Computed values

Calculations on LiZn2GaCl6 (No. 15) with r2SCAN+rVV10 yield a formation energy from the elements of -1.4 eV atom⁻¹. Calculations on La5Pb3I (No. 193) with r2SCAN yield a reflectance at 450 nm of 42 %, a reflectance at 550 nm of 48 %, a reflectance at 633 nm of 46 % and a reflectance at 650 nm of 45 %.